Calculated properties

InBa₃AsP₂ (space group Cmce, No. 64)
functional: r2SCAN meta-GGA
D_calc: 4.72 g/cm3
energy relative to the most stable decomposition products: 28 meV/atom
cohesive energy of the solid: 3.74 eV/atom

CuAgAsP3 (space group P-1)
functional: r2SCAN+rVV10
formation energy: -0.1 eV/atom

NaBaTiTaO6 (space group R3m)
functional: r2SCAN meta-GGA
magnetic moment: 0.0 μB per atom

Sc₂CuAsS₂ (space group R3m, No. 160)
functional: r2SCAN meta-GGA
volume: 19 Å^3/atom

LiMgAlP₂ (lithium magnesium aluminum phosphide) (space group I4̄, No. 82)
functional: r2SCAN meta-GGA
clamped-ion permittivity ε∞ computed with the r2SCAN functional: 6.81

Ag3Sn5P6 (space group I-43m)
functional: r2SCAN meta-GGA
magnetic moment: 0.0 μB per atom

CsHgCd2AsTe2 (space group P42/mmc), temperature: 300
functional: Boltzmann equation in PET-MAD, on a structure that the potential relaxed and DFT didn't
average fractional linewidth Γ/ω at room temperature from the phonon BTE with an ML potential: 12.20 %

Y-Pa-Rh compound Y₂PaRh₂ (space group C2/c, No. 15)
functional: DFT (PBEsol)
D_calc: 8.90 g/cm3
N(EF): 0.96 per eV per atom

NF₇C (space group Cm, No. 8)
functional: G0W0 from r2SCAN
calculated smallest vertical QP gap minus fundamental QP gap (G₀W₀ without e–h interaction): 0.00 eV

WB (space group Cmcm)
functional: r2SCAN meta-GGA
D_calc: 15.47 g/cm3
energy relative to the most stable decomposition products: 84 meV/atom
cohesive energy of the solid: 7.37 eV/atom
N(EF): 0.39 per eV per atom
experiment: WB (tetragonal, I41/amd): cohesive energy = 7.73 eV per atom (atomization energy from thermochemical data at 298 K); WB (δ, tetragonal, I41/amd): density = 16 g/cm³

InZnCdSbTe₂ (space group Cc, No. 9)
functional: r2SCAN+rVV10
volume: 32 Å^3/atom

NdCs₃Sb₂O₆ (space group P3̄m1, No. 164)
functional: r2SCAN meta-GGA
formation energy: -2.1 eV/atom